DFT (LDA) predicts that double perovskite cesium silver antimony bromide (Fm-3m, cubic) has an electron effective mass of 0.26 electron masses. DFT (PBE) predicts that Ga2AlPAs2 (Cm) (+2% biaxial strain in the (001) plane, other dimensions held) has an electron effective mass of 0.07 electron masses. PBE+D3+SOC gives MgGeN2 (magnesium germanium nitride) (R-3m, rhombohedral) an electron effective mass of 0.38 electron masses. DFT (PBE) predicts that a two-dimensional (2D) nanosheet of InGe2SbS5 has an electron effective mass of 0.21 electron masses. DFT (r2SCAN) predicts that ilmenite NaSbO3 (R-3) has an electron effective mass of 0.41 electron masses. vdW-DF-C09 gives ordered Ta0.5Nb0.5SbO5 (Pm, monoclinic) (+1.2% (001) biaxial strain) an electron effective mass of 0.39 electron masses. DFT (LDA) gives ordered Al0.5Ga1.5O3 (R3, rhombohedral) (in the Sc3AlO6 lattice) an electron effective mass of 0.21 electron masses. DFT (PBE) gives ordered In0.8Ga0.2P (Imm2, orthorhombic) (-1.5% [001] uniaxial strain) an electron effective mass of 0.04 electron masses. DFT (LDA) gives TiF2Cl2 (Cmmm, orthorhombic) ((010) plane strained biaxially by +1%, remaining dimensions unchanged) (remark: doubtful) an electron effective mass of 1.37 electron masses. DFT (LDA) gives ordered AlP0.75As0.25 (I-42m, tetragonal) (-1% (001) biaxial strain) an electron effective mass of 0.31 electron masses. DFT (LDA) predicts that HfSi3C4 (P3m1, trigonal) has an electron effective mass of 0.84 electron masses. GLLB-SC gives ordered Ga0.5Al0.5N (P3m1, trigonal) an electron effective mass of 0.27 electron masses. DFT (PBEsol) predicts that Zr3Si3N8 (R3) (-2.4% biaxial strain in the (0001) plane) has an electron effective mass of 1.19 electron masses. DFT (r2SCAN) gives pre-perovskite PbTiO3 (I4/m) (-2.25% biaxial strain in the (110) plane, other dimensions held) an electron effective mass of 1.18 electron masses. DFT (PBEsol) gives La2In2N3F3 (Pm, monoclinic) an electron effective mass of 0.37 electron masses. PBE+D3(BJ) predicts that InS (indium monosulfide) (P63/mmc, hexagonal) has an electron effective mass of 0.14 electron masses. As measured, InS (orthorhombic, Pnnm) has an electron mass of 0.4 m_e.